Calculated properties

Calculations on Li3Ta8Ir8Al3Sn5 (Pmm2) with DFT-r2SCAN yield a high-frequency dielectric constant ε$_{∞}$ (r2SCAN) of 17.51.

With DFT-r2SCAN, we obtain for AgMg$_{2}$InO$_{4}$ (P$\bar{3}$m1, no. 164) a high-frequency dielectric constant ε$_{∞}$ (r2SCAN) of 4.04.

With DFT-r2SCAN, we obtain for CdSc2SeS3 (R-3m) a high-frequency dielectric constant ε$_{∞}$ (r2SCAN) of 6.81.

Calculations on GaAlP12N22 (Pm) with DFT-r2SCAN yield a high-frequency dielectric constant ε$_{∞}$ (r2SCAN) of 4.61.

With DFT-r2SCAN, we obtain for GeSi$_{5}$C$_{6}$ (P3m1, no. 156) a high-frequency dielectric constant ε$_{∞}$ (r2SCAN) of 6.75.

Calculations on magnesium hexafluorostannate (R$\bar{3}$, no. 148) with DFT-r2SCAN yield a high-frequency dielectric constant ε$_{∞}$ (r2SCAN) of 2.02.

Calculations on NaCaCuSi (Pmn2$_{1}$, no. 31) with DFT-r2SCAN yield a high-frequency dielectric constant ε$_{∞}$ (r2SCAN) of 21.88.

With DFT-r2SCAN, we obtain for HfZrO4 (P21) a high-frequency dielectric constant ε$_{∞}$ (r2SCAN) of 4.70.